Computed values

B3LYP-D4/C-PCM predicts that the second intermediate in the aqueous cleavage of the Si-O bond of Si(C6H5)(OH)2-OSiH3 (a cluster model of a low-k film or a silane's monolayer) by HF with H3O⁺ (3 further explicit waters, etchant at 1 mol/L, its parts already together, associative path; at this point: adduct) has an interatomic distance r(Si-O) for the bond to the departing group of 1.915 Å, a new Si–F bond length of 1.686 Å and an entering group–reaction centre–leaving group bond angle of 172 degrees.

B3LYP-D4/C-PCM predicts that the first transition state in the aqueous cleavage of the Si-O bond of Si(OH)2-O in the ring Si(OH)2O(SiH2O) (a cluster model of strained SiO2) by HF with HCl (3 further explicit waters, etchant at 1 mol/L, its parts already together, associative path; at this point: Si-F forms) has an interatomic distance r(Si-O) for the bond to the departing group of 1.684 Å, a modulus of the imaginary frequency ωi of 100 cm-1, a r(Si–F, forming) of 2.518 Å and a bond angle between the attacking and departing groups of 170 degrees.

B3LYP-D4/C-PCM predicts that the second transition state in the aqueous cleavage of the Si-O bond of SiF-O at a corner of the prism Si6O9, on the edge between its two triangles, whose other corners bear H (a cluster model of SiO2) by F⁻ (3 further explicit waters, etchant at 1 mol/L, associative path; at this point: Si-O forms) has an interatomic distance r(Si-O) for the bond to the departing group of 1.671 Å, a modulus of the imaginary frequency ωi of 74 cm-1, a r(Si–O, forming) of 3.035 Å and a bond angle between the attacking and departing groups of 177 degrees.

B3LYP-D4/C-PCM gives the second intermediate along the pathway by which H₃PO₄ breaks the Si–O bond of Si(OH)F₂-OSiH₃ (a cluster representing SiO₂) in water (no further explicit waters, etchant at 1 mol/L, associative path; at this point: adduct) an interatomic distance r(Si-O) for the bond to the departing group of 1.921 Å.

B3LYP-D4/C-PCM predicts that the second transition state in the aqueous cleavage of the Si-O bond of Si(CH2CH2CF3)(OH)2-OSiH3 (a cluster model of a low-k film or a silane's monolayer) by HF (3 further explicit waters, etchant at 1 mol/L, associative path; at this point: H transfer) has an interatomic distance r(Si-O) for the bond to the departing group of 1.882 Å and a modulus of the imaginary frequency ωi of 551 cm-1.

B3LYP-D4/C-PCM gives the third transition state in the aqueous cleavage of the Si-O bond of Si(C6H5)(OH)2-OSiH3 (a cluster model of a low-k film or a silane's monolayer) by water (3 further explicit waters, in pure water, associative path; at this point: Si-O breaks and H transfer) an interatomic distance r(Si-O) for the bond to the departing group of 1.901 Å and a modulus of the imaginary frequency ωi of 416 cm-1.

B3LYP-D4/C-PCM predicts that the first transition state in the aqueous cleavage of the Si-O bond of Si(OH)3-OSi(CH3)3 (a cluster model of a silylated oxide or low-k film) by acid hydrolysis with H3O⁺ (3 further explicit waters, etchant at 1 mol/L, associative path; at this point: Si-O forms and 2 H transfers) has an interatomic distance r(Si-O) for the bond to the departing group of 1.754 Å, a modulus of the imaginary frequency ωi of 516 cm-1, a r(Si–O, forming) of 2.133 Å and a bond angle between the attacking and departing groups of 178 degrees.

B3LYP-D4/C-PCM gives the second intermediate in the aqueous cleavage of the Si-O bond of SiF3-OHf(OH)3 (a cluster model of a silicate of Hf) by OH⁻ (3 further explicit waters, etchant at 1 mol/L, associative path; at this point: adduct) an interatomic distance r(Si-O) for the bond to the departing group of 1.683 Å.